DFT results

| Compound | Symmetry | System | Theory | Remark | E<sub>surf</sub> [J m-2] |
|---|---|---|---|---|---|
| Ga<sub>4</sub>AlPSb<sub>4</sub> | Imm2 | (1 0 0)-oriented surface, slab thickness = 8.5 Å | PBEsol | - | 0.60 |
| PdZn<sub>5</sub> | Cmmm | (0 1 0)-oriented surface, slab thickness = 11.5 Å | PBEsol | - | 1.28 |
| Ti<sub>5</sub>VRh<sub>6</sub> | Immm | (0 0 1)-oriented surface, slab thickness = 6.0 Å | r²SCAN+D3(BJ) | - | 2.75 |
| Ga<sub>3</sub>Al<sub>2</sub>P<sub>3</sub>Sb<sub>2</sub> | R3m | (11-20)-oriented surface, slab thickness = 8.1 Å | r²SCAN+SOC | doubtful: it includes the strain energy of another functional's geometry | 0.61 |
| InAl<sub>3</sub>N<sub>2</sub>P<sub>2</sub> | P3m1 | (11-20)-oriented surface, slab thickness = 8.8 Å | HSE06 | doubtful: it includes the strain energy of another functional's geometry | -0.03 |
| Ge<sub>4</sub>S<sub>2</sub>SeTe | R3m | (11-20)-oriented surface, slab thickness = 7.8 Å | HSE06 | - | 0.13 |
| perovskite zinc metagermanate | Pnma | (1 0 0)-oriented surface, slab thickness = 10.1 Å | r2SCAN | - | 1.21 |
| Mg<sub>4</sub>Sn<sub>3</sub> | Immm | (1 0 0)-oriented surface, slab thickness = 4.9 Å | PBEsol | - | 0.70 |
| Li<sub>4</sub>IrO<sub>4</sub> | I4/m | (1 1 0)-oriented surface, slab thickness = 10.1 Å | PBEsol | not the ground state; doubtful: two programs disagree under PBEsol | 0.58 |
| SnGeBi<sub>2</sub>Se<sub>5</sub> | Cm | (0 1 0)-oriented surface, slab thickness = 11.6 Å | SCAN+rVV10 | doubtful: it includes the strain energy of another functional's geometry | 0.26 |
| InGa<sub>4</sub>PAs<sub>4</sub> | Imm2 | (0 1 0)-oriented surface, slab thickness = 8.1 Å | PBEsol+D3(BJ) | doubtful: it includes the strain energy of another functional's geometry | 0.95 |
| CaNi<sub>4</sub>Sn<sub>2</sub> | I4/mcm | (1 0 1)-oriented surface, slab thickness = 8.1 Å | HSEsol | doubtful: it includes the strain energy of another functional's geometry | 1.51 |
| NbCrN | P4/nmm | (1 0 1)-oriented surface, slab thickness = 11.1 Å | r²SCAN+rVV10 | - | 3.99 |
| Sc6Sb3AsSe2 | C2/m | (010) surface, 11.8 Å film | r²SCAN+D3(BJ) | - | 1.19 |
| Y<sub>8</sub>Al | I4/mmm | (1 0 0)-oriented surface, slab thickness = 10.4 Å | r2SCAN | doubtful: it includes the strain energy of another functional's geometry | 1.06 |
| Al<sub>6</sub>PAs<sub>5</sub> | Cm | (0 1 0)-oriented surface, slab thickness = 18.0 Å | LDA | doubtful: it includes the strain energy of another functional's geometry | 0.91 |
| Mo<sub>5</sub>Pt<sub>4</sub> | I4/mmm | (1 1 0)-oriented surface, slab thickness = 5.9 Å | LDA | doubtful: it includes the strain energy of another functional's geometry | 2.77 |
| K2PtSb2 | Cmcm | (100) surface, 10.3 Å film | mBEEF | doubtful: it includes the strain energy of another functional's geometry | 0.28 |
| Ga<sub>2</sub>BAs<sub>2</sub>Sb | Imm2 | (1 0 0)-oriented surface, slab thickness = 9.7 Å | PET-MAD-S 1.6 (machine-learned potential) | - | 0.74 |
| LaCuIn | P-62m | (10-10)-oriented surface, slab thickness = 19.3 Å | HSE06 | doubtful: it includes the strain energy of another functional's geometry | 1.10 |
| cesium selenide | Fdd2 | (0 1 0)-oriented surface, slab thickness = 14.4 Å | HSE06 | doubtful: it includes the strain energy of another functional's geometry | 0.04 |
| Zr<sub>4</sub>GaSnC<sub>2</sub> | P-6m2 | (11-20)-oriented surface, slab thickness = 5.0 Å | HSE06 | doubtful: it includes the strain energy of another functional's geometry | 2.13 |
| Cs<sub>2</sub>HfCl<sub>4</sub>Br<sub>2</sub> | C2/m | (1 0 0)-oriented surface, slab thickness = 6.4 Å | PET-MAD-S 1.6 (machine-learned potential) | - | 0.13 |
| Ga<sub>2</sub>Al<sub>2</sub>NP<sub>3</sub> | Cm | (0 1 0)-oriented surface, slab thickness = 3.7 Å | WC | doubtful: it includes the strain energy of another functional's geometry | 0.68 |
| ZrTiFe<sub>2</sub> | P4/mmm | (1 1 0)-oriented surface, slab thickness = 4.3 Å | EAM (force field) | - | 2.16 |
| MnAgZn | P4/nmm | (1 1 0)-oriented surface, slab thickness = 3.9 Å | PET-OMat-S (machine-learned potential) | - | 1.27 |
| Ba<sub>2</sub>BiSbO<sub>6</sub> | C2/m | (0 1 0)-oriented surface, slab thickness = 9.0 Å | r2SCAN | - | 1.01 |
| CuSn<sub>4</sub> | P4/nbm | (1 0 1)-oriented surface, slab thickness = 8.6 Å | optB86b-vdW | doubtful: it includes the strain energy of another functional's geometry | 0.61 |
| AgCuSb | P4/nmm | (1 0 0)-oriented surface, slab thickness = 12.5 Å | HISS | doubtful: it includes the strain energy of another functional's geometry | 0.68 |
| AuCoS<sub>2</sub> | P6<sub>3</sub>/mmc | (11-20)-oriented surface, slab thickness = 5.0 Å | PBEsol | - | 0.89 |
| Ca<sub>2</sub>Pd<sub>3</sub> | P4/mbm | (1 0 1)-oriented surface, slab thickness = 10.7 Å | HSE06 | doubtful: it includes the strain energy of another functional's geometry | 0.91 |
| SrRh<sub>2</sub>Zn<sub>2</sub> | I4/mmm | (1 0 0)-oriented surface, slab thickness = 6.4 Å | r²SCAN+D3(BJ)-ATM | - | 1.42 |